Calculated properties

When Zn substituting for Al in HfAlC2 (space group P4/mmm) (1 in 8) is calculated with DFT (r2SCAN), the substitution energy is 2.09 eV.

When arsenic replacing silicon in hexagonal Al2CaSi2 (space group P63/mmc) (1 of 12 replaced) is calculated with hybrid DFT (HSE06), the substitution energy is -1.03 eV.

We ran DFT (r2SCAN) on germanium replacing arsenic (site 4 of 4) in trigonal AlGa7P4As4 (space group P3m1) (1 of 12 replaced) and found that its substitution energy is 1.46 eV.

We ran DFT-PBEsol on sulfur replacing selenium in chalcopyrite CuBSe2 (1 of 16 replaced) and found that its substitution energy is -0.52 eV.